Computed values

- the gas-phase reaction B(iBu)3 → B(iBu)2 + iBu: r²SCAN-D4//PBE0-D3(BJ) (remark: not checked against measurements) bond dissociation enthalpy at 298 K 378.7 kJ/mol
- aqueous conversion of [Ti(C2O4)(OH)2(H2O)2] (distorted octahedral, singlet, ligand bound by 2 carboxyl O) to [TiO(C2O4)(H2O)4] (pentagonal bipyramidal, singlet, ligand bound by 2 carboxyl O), balanced by liquid water; ligand, in any protonation state: oxalate: PBE0-D3(BJ)/SMD//B3LYP-D4 with no outer waters (remark: not checked against measurements) standard Gibbs energy change at 25 °C 34.1 kJ/mol
- decomposition of surface-bound CCHCHC(CH)CHC to surface-bound CCHCHC(C)CHC and hydrogen adatom on Rh(111): r²SCAN+rVV10//rev-vdW-DF2 (remark: the same calculation in rev-vdW-DF2 missed its lab check; the slab's lower magnetic state isn't used) activation barrier from the adsorbed reactant 0.44 eV
- formation of SiBr3 and HBr from SiBr4 and a free H atom via gas-phase abstraction: ωB97M-V//ωB97X-D3(BJ) reaction enthalpy at 298 K 9.6 kJ/mol, Gibbs energy of reaction at 100 °C and 1 bar -14.0 kJ/mol, Gibbs energy of reaction at 200 °C and 1 bar -20.3 kJ/mol, Gibbs energy of reaction at 300 °C and 1 bar -26.3 kJ/mol, Gibbs energy of reaction at 400 °C and 1 bar -32.2 kJ/mol